| crystal | space group | method | remark | result |
|---|---|---|---|---|
| ErIrGe2 | Immm | DFT-r2SCAN | metallic, and in good metals electrons carry most of the heat | bulk over shear modulus 2.37; longitudinal sound speed 4.38 km/s; transverse sound speed 2.27 km/s; mean sound speed 2.55 km/s; Debye temperature 286 K; minimum lattice thermal conductivity 0.71 W/(m K) |
| HfRhPdCu | Pmmm | DFT-r2SCAN | - | field gradient Vzz (Hf) 1.25 ×10²¹ V/m²; field gradient's asymmetry (Hf) 0.55; quadrupole coupling size (Hf) 102 MHz; highest NQR line (Hf) 21.1 MHz; field gradient Vzz (Rh) -11.6 ×10²¹ V/m²; field gradient's asymmetry (Rh) 0.23 |